{"formula": "Al2SeS", "sg": "P-6m2", "xc": "DFT-LDA", "calculated band gap [eV]": 1.17}
{"formula": "alpha-HO₂Sc", "sg": "Pnma, #62", "xc": "MACE-MPA-0+D3(BJ) (machine-learned potential)", "atomic volume [Å^3/atom]": 9.8}
{"formula": "indium gallium aluminum phosphide InGa₃Al₂P₆", "sg": "P4̄m2, #115", "case": "-2% (110) biaxial strain", "xc": "DFT (PBEsol)", "ε⊥ (normal to the (110) plane) [%]": 1.932}
{"formula": "S₇SeZn₈", "sg": "P3m1, #156", "xc": "SevenNet-l3i5 (machine-learned potential)", "atomic volume [Å^3/atom]": 20.7}
{"formula": "rocksalt SSn", "sg": "Fm3̄m, #225", "xc": "DFT-LDA", "remark": "without LO-TO splitting", "highest-frequency Γ mode without LO–TO splitting [cm-1]": 63}
{"formula": "barium cadmium aluminum silicide BaCdAlSi₂", "sg": "P3m1, #156", "xc": "PW91", "remark": "doubtful: it includes the strain energy of another functional's geometry", "ΔHf [eV atom⁻¹]": -0.19}
{"formula": "titanium hafnium molybdenum carbide Ti₂HfMoC₄", "sg": "C2/m, #12", "case": "+2.4% [010] uniaxial strain, lateral dimensions fixed", "xc": "rSCAN", "near-Fermi-level density of states (DOS, window half-width ≈ 0.2 eV) [states/eV per atom]": 0.319}
{"formula": "intermetallic CrAu₄", "sg": "I4/m, #87", "case": "spin-unpolarized", "xc": "DFT (PBE)", "energy relative to the FM-initialized state [meV per Cr atom]": 1435}
{"formula": "W2Mo2S7Se", "sg": "P3m1", "xc": "PBE+D3(BJ)", "harmonic average of the effective mass of holes over crystal directions [m_0]": 0.829}
{"formula": "intermetallic TiTa₃Co₈", "sg": "P4̄m2, #115", "case": "-2% (001) biaxial strain", "xc": "PET-OMat-S (machine-learned potential)", "elastic strain energy [meV/atom]": 11.47, "average in-plane stress (tensile positive) [GPa]": -7.529}
{"formula": "MnRhPdSn", "sg": "F-43m", "case": "at 15 GPa", "xc": "DFT (PBEsol)", "magnetic moment per atom [Bohr magnetons per atom]": 1.02}
{"formula": "barium strontium hafnium oxide BaSrHf₂O₆", "sg": "Amm2, #38", "xc": "DFT (PBE)", "atomic volume [Å^3/atom]": 14.6}
{"formula": "calcium manganese sulfide CaMnS₂", "sg": "R3m, #160", "xc": "DFT (PBEsol)", "remark": "not the ground state", "magnetic moment per atom [Bohr magnetons per atom]": 1.25}
{"formula": "TiNb3Al2C2", "sg": "P-3m1", "case": "+1% biaxial strain in the (0001) plane", "xc": "PET-OMAD-S (machine-learned potential)", "atomic volume [Å^3/atom]": 14.3}
{"formula": "cubic HfO₃Pb", "sg": "Pm3̄m, #221", "xc": "vdW-DF-C09", "me* [m_0]": 0.27}
{"formula": "intermetallic PdNi₇", "sg": "Pmmm, #47", "xc": "DFT (PBE)", "d_max from Ni to its first coordination shell [Å]": 2.857}
{"formula": "platinum cobalt germanide Pt₄Co₂Ge₃", "sg": "Amm2, #38", "xc": "LAK", "magnetic moment per atom [Bohr magnetons per atom]": 0.31}
{"formula": "CsGaS2-mC16", "sg": "C2/c", "case": "-1.2% biaxial strain in the (001) plane", "xc": "DFT (PBE)", "d_max from Ga to its first coordination shell [Å]": 2.325, "ε⊥ (normal to the (001) plane) [%]": 0.662}
{"formula": "CdCu3O4", "case": "sheet", "xc": "DFT (PBEsol)", "avg. NN distance rNN [Å]": 1.932, "thickness excluding van der Waals radii [Å]": 1.072, "length of lattice vector a [Å]": 3.907, "b [Å]": 7.812, "mean distance between the copper site and the 4 closest atoms [Å]": 1.945}
{"formula": "intermetallic InGa₂Bi₃", "sg": "P3m1, #156", "case": "+0.8% (0001) biaxial strain", "xc": "DFT (PBE)", "near-Fermi-level density of states (DOS, window half-width ≈ 0.2 eV) [states/eV per atom]": 0.130, "elastic strain energy [meV/atom]": 0.877, "average in-plane stress (tensile positive) [GPa]": 0.529}
{"formula": "lead hafnium niobium oxide Pb₃HfNb₂O₉", "sg": "Cmmm, #65", "case": "keeping the Pb₃HfTi₂O₉ lattice", "xc": "DFT-LDA", "near-Fermi-level density of states (DOS, window half-width ≈ 0.4 eV) [states/eV per atom]": 0.286}
{"formula": "CuAu-ordered GaInSb₂", "sg": "P4̄m2, #115", "case": "at a pressure of 1.5 GPa", "xc": "MACE-MPA-0 (machine-learned potential)", "lowest zone-center optical phonon frequency (negative if imaginary) [cm-1]": 45.72}
{"formula": "tin platinum cobalt oxide SnPtCo₂O₄", "sg": "C2/m, #12", "case": "(001) biaxial strain, ε∥ = +1.6%, ε⊥ = 0", "xc": "DFT (PBE)", "near-Fermi-level density of states (DOS, window half-width ≈ 0.2 eV) [states/eV per atom]": 0.249}
{"formula": "intermetallic NiAl", "sg": "R3̄m, #166", "case": "-0.8% (0001) biaxial strain", "xc": "DFT (PBEsol)", "near-Fermi-level density of states (DOS, window half-width ≈ 0.2 eV) [states/eV per atom]": 0.415, "average vF [10⁵ m/s]": 6.138}
{"formula": "copper indium gallium oxide Cu₂InGaO₄", "sg": "P3̄m1, #164", "xc": "DFT (PBEsol)", "calculated band gap [eV]": 0.27}
{"formula": "In4YAs3N8", "sg": "P3m1", "case": "on the lattice of In4YSc3N8", "xc": "DFT (PBEsol)", "avg. NN distance rNN [Å]": 2.084, "mean distance between the arsenic site and the 4 closest atoms [Å]": 2.067}
{"formula": "tungsten phosphide WP", "sg": "I4₁md, #109", "case": "keeping the TaP lattice", "xc": "DFT-LDA", "avg. NN distance rNN [Å]": 2.507, "mean distance between the tungsten site and the 6 closest atoms [Å]": 2.507}
{"formula": "gallium aluminum nitride GaAlN₂", "sg": "Pmn2₁, #31", "case": "+3% (100) biaxial strain", "xc": "DFT (PBEsol)", "d_max from N to its first coordination shell [Å]": 1.994, "ε⊥ (normal to the (100) plane) [%]": -1.600}
{"formula": "potassium telluride K₂Te₃", "sg": "Pnma, #62", "case": "sheared by +2.4% between the [010] and [001] axes", "xc": "PBE+D3(BJ)", "calculated Eg^dir [eV]": 0.735}
{"formula": "rutile-type ZrO2", "sg": "P42/mnm", "xc": "optB86b-vdW", "remark": "doubtful: it includes the strain energy of another functional's geometry", "ΔHf [eV atom⁻¹]": -3.63, "lab value": "ZrO2 (monoclinic, P21/c): formation enthalpy -258.5 kcal/mol, or -3.737 eV/atom (298 K)"}
{"formula": "S₃SeSn₂", "sg": "P3m1, #156", "case": "-1% (0001) biaxial strain", "xc": "PBE+D3(BJ)", "calculated band gap [eV]": 0.20}
{"formula": "cobalt indium aluminum oxide Co₂InAlO₅", "sg": "P6₃/mmc, #194", "xc": "PBE+U", "magnetic moment per atom [Bohr magnetons per atom]": 0.00}